Si: silicon with 1 Cu and 1 Li added, in charge state +1, structure d0e932 by r²SCAN → energy from the start -3.02 eV
HfO2: monoclinic HfO2 with 1 C, 1 N and 1 H added, and 1 O removed, structure 177e95 by PBEsol → energy from the start -7.21 eV
GaN: GaN with 1 C, 1 Ga and 1 O added, and 2 N removed, in charge state +1, structure 4caa27 by PBEsol → energy from the start 0.39 eV